GdLaS2 (space group R-3m); r²SCAN; total magnetic moment per atom 0.0 μ_B/atom
CrNi6Ti (space group P-6m2); r²SCAN; elastic tensor component C11 337 GPa; elastic tensor component C12 150 GPa; elastic tensor component C13 121 GPa; elastic tensor component C33 381 GPa; elastic tensor component C44 66.5 GPa
P3V5 (space group P63/mcm); r²SCAN; ρ 5.81 g/cc
Ge2NiY3Zn3 (space group P-62m); r²SCAN; electronic density of states at the Fermi level N(EF) 0.36 per eV per atom
LaRh2GaSi (space group P4/nmm); r²SCAN; mean atoms-in-molecules (AIM) charge on La 1.59 e; mean atoms-in-molecules (AIM) charge on Rh -1.08 e; mean atoms-in-molecules (AIM) charge on Ga 0.18 e; mean atoms-in-molecules (AIM) charge on Si 0.38 e
Tl3HfSb3Se8 (space group R-3m), 121Sb Mössbauer spectrum; r2SCAN+rVV10; isomer shift at Sb nuclei (InSb standard) -7.72 mm/s; nuclear quadrupole coupling constant of antimony -1.18 mm/s; EFG tensor eigenvalue Vzz for Sb 2.68 ×10²¹ V/m²; EFG asymmetry parameter η at the Sb site 0.69
CLa4O3 (space group P2/c); HSE06; calculated band gap Eg 0.0 eV
Lu2Mo3O12 (space group P-421m); r²SCAN; convex hull distance ΔE_hull 13 meV per atom; E_coh per atom 6.20 eV per atom; ρ 5.00 g/cc